Calculated properties

Compound; Symmetry; Functional; Remark; Formation energy [eV per atom]; measured
CoTiAs; Pnma; r2SCAN+rVV10; -; -0.81; -
Sr4CaTe5; I4/mmm; MACE-MPA-0 (machine-learned potential); -; -1.74; -
BaZn; Pm-3m; vdW-DF-cx; doubtful: it includes the strain energy of another functional's geometry; -0.13; -
ZnHg3Ge2Te8; C2; DFT-PBEsol; -; -0.13; -
ordered Ba0.5Sr0.5AgSbSe3; Pm; PET-OMat-S+D3(BJ) (machine-learned potential); -; -0.81; -
Zn3AuCa; Cmcm; DFT-r2SCAN; -; -0.41; -
Ga3In3P2As4; Pm; DFT-PBEsol; -; -0.24; -
SrPb2Te3; P-3m1; SOGGA; -; -0.77; -
Zn4Sn3SiP8; C2; DFT-PBEsol; -; -0.20; -
Ca2Pt3InAl4; P-4m2; DFT-PBEsol; -; -0.81; -
RbNaCdO2; C2/c; PBEsol+D3(BJ); doubtful: it includes the strain energy of another functional's geometry; -1.25; -
HfTiMo2W2O18; I4mm; DFT-PBEsol; -; -1.98; -
Sb2OSSe; C2/m; rVV10; -; -0.68; -
ordered AgAlS0.5Se1.5; C2; DFT-r2SCAN; -; -0.79; -
ordered Sn0.5Ge0.5Se0.25Te0.75; Cm; PET-MAD-S 1.6 (machine-learned potential); -; -0.18; -
AlYO3 perovskite; -; BEEF-vdW; doubtful: it includes the strain energy of another functional's geometry; -3.40; formation enthalpy -1813.4 kJ/mol (perovskite, 298 K)